DFT results

TiCrN2 [Fd-3m, #227] by PBEsol -> energy of formation -1.25 eV per atom
HfMoCN [R3m, #160] by SCAN (remark: doubtful: it includes the strain energy of another functional's geometry) -> energy of formation -0.86 eV per atom
HfVN2 [P-6m2] by MS2 (remark: doubtful: it includes the strain energy of another functional's geometry) -> energy of formation -1.27 eV per atom
cubic BaSnO3 [Pm-3m], started as Pmmm by MACE-MPA-0+D3(BJ) (machine-learned potential) -> energy of formation -2.46 eV per atom
TaSnS2Te2 [P-6m2] by LDA (remark: doubtful: it includes the strain energy of another functional's geometry) -> energy of formation -0.29 eV per atom
V2WP3 [P-62c] by PET-OMAD-S (machine-learned potential) -> energy of formation -0.83 eV per atom
CsLiNb2Se6 [R32, #155] by PBE -> energy of formation -0.72 eV per atom
CoNiGeSi [Pmn21] by TPSS (remark: doubtful: it includes the strain energy of another functional's geometry) -> energy of formation -0.41 eV per atom